{"formula": "YCoRuSi2", "sg": "I-4m2", "xc": "HSE06", "computed energy band gap [eV]": 0.00}